Calculated properties

Calculations on an isolated pair of neutral S and Sr atoms (lowest electronic state found) with scalar-relativistic r2SCAN yield an E(next) − E(lowest) for the electron configurations found at R = 0.7 Å of 0.07 eV, an E(next) − E(lowest) for the electron configurations found at R = 0.8 Å of 0.78 eV, an E(next) − E(lowest) for the electron configurations found at R = 0.9 Å of 0.67 eV, an E(next) − E(lowest) for the electron configurations found at R = 1 Å of 0.36 eV, an E(next) − E(lowest) for the electron configurations found at R = 1.1 Å of 0.73 eV and an E(next) − E(lowest) for the electron configurations found at R = 1.2 Å of 0.23 eV.
With scalar-relativistic r2SCAN, we obtain for the isolated neutral Sc–I diatomic system (lowest-energy electronic solution found) an E(next) − E(lowest) for the electron configurations found at R = 2.2 Å of 0.14 eV and an E(next) − E(lowest) for the electron configurations found at R = 2.4 Å of 0.36 eV.
Calculations on the isolated neutral Al–Zn diatomic system (lowest-energy electronic solution found) with scalar-relativistic r2SCAN yield an E(next) − E(lowest) for the electron configurations found at R = 1.5 Å of 0.21 eV, an E(next) − E(lowest) for the electron configurations found at R = 1.6 Å of 0.02 eV, an E(next) − E(lowest) for the electron configurations found at R = 1.8 Å of 0.46 eV, an E(next) − E(lowest) for the electron configurations found at R = 2 Å of 0.86 eV, an E(next) − E(lowest) for the electron configurations found at R = 2.2 Å of 0.98 eV and an E(next) − E(lowest) for the electron configurations found at R = 2.4 Å of 0.71 eV.
With scalar-relativistic r2SCAN, we obtain for the isolated neutral Cd–Sb diatomic system (lowest-energy electronic solution found) an E(next) − E(lowest) for the electron configurations found at R = 0.35 Å of 0.12 eV, an E(next) − E(lowest) for the electron configurations found at R = 0.4 Å of 0.34 eV, an E(next) − E(lowest) for the electron configurations found at R = 0.45 Å of 0.16 eV, an E(next) − E(lowest) for the electron configurations found at R = 0.5 Å of 0.08 eV, an E(next) − E(lowest) for the electron configurations found at R = 0.6 Å of 0.90 eV and an E(next) − E(lowest) for the electron configurations found at R = 0.7 Å of 0.19 eV.
Calculations on an isolated pair of neutral Co and Cs atoms (lowest electronic state found) with scalar-relativistic r2SCAN yield an E(next) − E(lowest) for the electron configurations found at R = 0.4 Å of 0.93 eV, an E(next) − E(lowest) for the electron configurations found at R = 0.5 Å of 0.02 eV, an E(next) − E(lowest) for the electron configurations found at R = 0.6 Å of 0.31 eV, an E(next) − E(lowest) for the electron configurations found at R = 0.7 Å of 0.97 eV, an E(next) − E(lowest) for the electron configurations found at R = 1.6 Å of 0.84 eV and an E(next) − E(lowest) for the electron configurations found at R = 1.8 Å of 0.20 eV.
Calculations on an isolated pair of neutral Rh and Ir atoms (lowest electronic state found) with scalar-relativistic r2SCAN yield an E(next) − E(lowest) for the electron configurations found at R = 0.9 Å of 0.39 eV, an E(next) − E(lowest) for the electron configurations found at R = 1 Å of 0.04 eV, an E(next) − E(lowest) for the electron configurations found at R = 1.1 Å of 0.34 eV, an E(next) − E(lowest) for the electron configurations found at R = 1.2 Å of 0.14 eV, an E(next) − E(lowest) for the electron configurations found at R = 1.3 Å of 0.19 eV and an E(next) − E(lowest) for the electron configurations found at R = 1.4 Å of 0.05 eV.
With scalar-relativistic r2SCAN, we obtain for the isolated neutral Fe–Tl diatomic system (lowest-energy electronic solution found) an E(next) − E(lowest) for the electron configurations found at R = 0.35 Å of 0.10 eV, an E(next) − E(lowest) for the electron configurations found at R = 0.4 Å of 0.65 eV, an E(next) − E(lowest) for the electron configurations found at R = 0.9 Å of 0.28 eV, an E(next) − E(lowest) for the electron configurations found at R = 1 Å of 0.27 eV, an E(next) − E(lowest) for the electron configurations found at R = 1.1 Å of 0.97 eV and an E(next) − E(lowest) for the electron configurations found at R = 1.2 Å of 0.52 eV.
With scalar-relativistic r2SCAN, we obtain for an isolated pair of neutral S and Nb atoms (lowest electronic state found) an E(next) − E(lowest) for the electron configurations found at R = 0.8 Å of 0.55 eV, an E(next) − E(lowest) for the electron configurations found at R = 0.9 Å of 0.11 eV, an E(next) − E(lowest) for the electron configurations found at R = 1 Å of 0.36 eV, an E(next) − E(lowest) for the electron configurations found at R = 1.1 Å of 0.51 eV, an E(next) − E(lowest) for the electron configurations found at R = 1.2 Å of 0.31 eV and an E(next) − E(lowest) for the electron configurations found at R = 1.3 Å of 0.85 eV.